Computed values

half-Heusler PbPtZr by DFT-r2SCAN -> calculated band-gap energy 0.9 eV
Cu3Pd5 in Im-3m, cubic by DFT-r2SCAN -> εd of occupied Cu states -1.96 eV
SnPdNiLu6 in Immm, orthorhombic by DFT-r2SCAN -> calculated density 10.26 g/cm^3, E_coh 4.75 eV atom⁻¹, electronic density of states at the Fermi level N(EF) 0.695 per eV per atom
HgBaSiTe4 in I222, orthorhombic by DFT-HSE06 -> calculated lowest direct bandgap 1.12 eV
ordered Cs0.5Rb1.5Se in P-4m2, tetragonal by DFT-r2SCAN -> calculated band-gap energy 2.1 eV
VRbCl3 in P6_3/mmc, hexagonal by DFT-HSE06 -> net spin moment 0.0 μ_B/atom
Fe2LiF6 in P4_2/mnm, tetragonal by r2SCAN+rVV10 -> net spin moment 0.0 μ_B/atom
AlSrGeH in P3m1, trigonal by r2SCANh -> calculated band-gap energy 1.0 eV
NaCl-type BaTe, start: HSE06 by derived from G0W0@HSE06 -> Eg(G0W0) − Eg(HSE06) 0.86 eV
Ga in Cmcm, orthorhombic by DFT-r2SCAN -> E_form 0.1 eV atom⁻¹
WMnSr2O6 in P2_1/c, monoclinic by r2SCAN+U -> calculated density 6.53 g/cm^3, decomposition energy ΔEd (compound minus competing phases) -43 meV/atom; vs experimental value: WMnSr2O6 (cubic, (NH4)3FeF6 type, Fm-3m): density 6.59 g/cm³ (calculated from lattice constant)
ZnLi2Si4 in I-4, tetragonal by DFT-r2SCAN -> net spin moment 0.0 μ_B/atom
ThPbF6 in I4_1/a, tetragonal by r2SCAN+rVV10 -> volume per atom 16 Å³/atom
ErKBr4 in P2/c, monoclinic by DFT-r2SCAN -> calculated density 3.93 g/cm^3, decomposition energy ΔEd (compound minus competing phases) 21 meV/atom
BiCuI4 in Imma by DFT-HSE06 -> calculated lowest direct bandgap 1.85 eV
MnHf5Te2 in I4/mcm, tetragonal by r2SCAN+rVV10 -> volume per atom 20 Å³/atom